rev-vdW-DF2 predicts that an ordered monolayer of the thiol C4H10S (R-SH → RS* + H*, R = butyl, H* on a surface anion) on uncovered β-Ga2O3 (010) surface (remark: this kind of calculation missed its lab check) has a molecular areal density of lowest energy per molecule (candidates 1.46, 2.91 and 4.37) of 1.46 molecules/nm². optB88-vdW on rev-vdW-DF2 geometries gives an ordered monolayer of the carboxylic acid C13H26O2 (R-COOH → RCOO* + H*, R = dodecyl, H* on a surface anion) on clean (001) surface of monoclinic ZrO2 (remark: this kind of calculation missed its lab check; at one density or more, includes a rearrangement of the surface) a coverage Γ with the lowest energy per adsorbed molecule (2.48 or 3.73) of 3.73 molecules/nm².